{"formula": "FeB-type hafnium monosilicide(100) slab", "sg": "Pnma, no. 62", "case": "10.3 Å thick film", "xc": "RPBE", "remark": "doubtful: it includes the strain energy of another functional's geometry", "surface energy σ [J m-2]": 2.39}
{"formula": "CuNiSi(110) slab", "sg": "F-43m, no. 216", "case": "3.8 Å thick film", "xc": "PET-OMat-S (machine-learned potential)", "surface energy σ [J m-2]": 1.33}
{"formula": "ZnCuS₂(010) slab", "sg": "Pmc2₁, no. 26", "case": "19.5 Å thick film", "xc": "MACE-MPA-0 (machine-learned potential)", "surface energy σ [J m-2]": 0.39}
{"formula": "Ag2CuSn", "sg": "Pmn21", "case": "(100) surface, 4.6 Å film", "xc": "r2SCAN", "remark": "doubtful: it includes the strain energy of another functional's geometry", "surface energy σ [J m-2]": 0.71}
{"formula": "rock-salt scandium mononitride(001) slab", "sg": "Fm-3m, no. 225", "case": "15.8 Å thick film", "xc": "LDA", "surface energy σ [J m-2]": 1.51}
{"formula": "Hg", "sg": "P63/mmc", "case": "(11-20) surface, 6.5 Å film", "xc": "r2SCAN+D3(BJ)-ATM", "surface energy σ [J m-2]": 0.32}
{"formula": "CdMgSe₂(11-20) slab", "sg": "R3m, no. 160", "case": "8.6 Å thick film", "xc": "r2SCAN", "surface energy σ [J m-2]": 0.44}
{"formula": "hcp cadmium metal(0001) slab", "sg": "P6₃/mmc, no. 194", "case": "10.6 Å thick film", "xc": "PBE", "surface energy σ [J m-2]": 0.20, "expt.": "Cd (phase not stated): mean surface energy = 0.67 J/m² (573 K)"}